Calculated properties

crystal, symmetry, system, experiment, theory, remark, result
tetragonal Hf2Ge, No. 140, +0.5% uniaxial strain along [110], -, DFT-LDA, -, volume 18.4 Å³ per atom
Zn4SeS2Te, Cm, +1.2% uniaxial strain along [100], -, DFT (PBEsol), without LO-TO splitting, highest zone-center phonon 297 cm⁻¹
monoclinic ordered Mg0.6Zn0.4Se, No. 12, -, -, DFT (PBEsol), -, bulk modulus 71 GPa
tetragonal AgNi2Co3, No. 123, -, -, DFT (PBEsol), -, transverse speed of sound in a polycrystal 2.956 km/s; elastic Debye temperature 436.0 K
2H-molybdenum(IV) telluride, -, -, band gap 1.0 eV (2H), hybrid DFT (HSE06), -, calculated band gap 1.20 eV
monoclinic Cs2Ac2SeS3, No. 6, -0.8% uniaxial strain along [100], -, DFT (PBEsol), without LO-TO splitting, highest zone-center phonon 227 cm⁻¹
half-Heusler NbCoSn, -, -, -, RPA@r²SCAN, -, formation energy -0.35 eV per atom
Cu2Al, P-3m1, -, -, MS-PBEl, -, density of states within about 0.2 eV of the Fermi level 0.217 states/eV per atom